Calculated properties

GGA-PBE predicts that rhombohedral Sr2SiCO6 (space group No. 155) (biaxially strained by +2% in the (0001) plane) has an energy relative to the unstrained structure of 3.915 meV per atom and a mean in-plane stress σ_∥ (positive = tensile) of 2.049 GPa.

revPBE predicts that 4H-SiC (space group No. 186) (biaxially strained by -0.8% in the (0001) plane) has an energy relative to the unstrained structure of 2.887 meV per atom and a mean in-plane stress σ_∥ (positive = tensile) of -4.692 GPa.

GGA-PBE predicts that rhombohedral Pb2SnTiO6 (space group No. 160) (biaxially strained by -1% in the (0001) plane) has an energy relative to the unstrained structure of 2.667 meV per atom and a mean in-plane stress σ_∥ (positive = tensile) of -2.902 GPa.

PET-OMAD-S (machine-learned potential) predicts that orthorhombic Ta2ZnSn (space group No. 47) (biaxially strained by -0.8% in the (001) plane) has an energy relative to the unstrained structure of 1.951 meV per atom and a mean in-plane stress σ_∥ (positive = tensile) of -2.316 GPa.

GGA-PBEsol gives triclinic Li2H6SeSO10 (space group No. 1) (biaxially strained by -0.8% in the (010) plane) an energy relative to the unstrained structure of 0.212 meV per atom and a mean in-plane stress σ_∥ (positive = tensile) of -0.465 GPa.

RPBE+D3 predicts that Al2NP (space group P3m1) (+1% biaxial strain in the (0001) plane) has an energy relative to the unstrained structure of 1.907 meV per atom and a mean in-plane stress σ_∥ (positive = tensile) of 2.183 GPa.

r²SCAN predicts that monoclinic Li2SO4 (ε_[010] = -0.75%, uniaxial) has an energy relative to the unstrained structure of 0.130 meV per atom and a σ (uniaxial, tension positive) of -0.447 GPa.

PET-OMAD-S (machine-learned potential) predicts that tetragonal VMoC2 (space group No. 123) (biaxially strained by +2.25% in the (110) plane) has an energy relative to the unstrained structure of 19.07 meV per atom and a mean in-plane stress σ_∥ (positive = tensile) of 13.52 GPa.

rigid-ion Morse (force field) gives cubic Ni4TiGeO8 (space group No. 216) (biaxially strained by +0.75% in the (111) plane) an energy relative to the unstrained structure of 1.290 meV per atom and a mean in-plane stress σ_∥ (positive = tensile) of 2.623 GPa.

SevenNet-0 (machine-learned potential) predicts that trigonal Al3PAs2 (space group No. 156) (+1.5% shear, axes [11-20] and [0001]) has an energy relative to the unstrained structure of 0.503 meV per atom and a shear stress of 0.476 GPa.

GGA-PBEsol gives AgIn (space group P3m1) (+2.4% biaxial strain in the (0001) plane) an energy relative to the unstrained structure of 5.190 meV per atom and a mean in-plane stress σ_∥ (positive = tensile) of 1.653 GPa.

PET-OMat-S (machine-learned potential) predicts that wurtzite MgO (space group No. 186) ((11-20)-plane biaxial strain: +3%, cell clamped out of plane) has an energy relative to the unstrained structure of 15.84 meV per atom and a mean in-plane stress σ_∥ (positive = tensile) of 6.617 GPa.